Simulation summary

When ordered AlP0.4As0.6 (R3m, no. 160) is calculated with mBJ, the average electron effective mass is 0.36 m_e. We ran PBE+D4 on Mg3Zn5S7Se (P3m1, no. 156) and found that its average electron effective mass is 0.19 m_e.